When monoclinic VCsCl6 [C2/m] is calculated with HSE03 (remark: doubtful), the hole mass (harmonic mean over directions) is 3.180 m_e.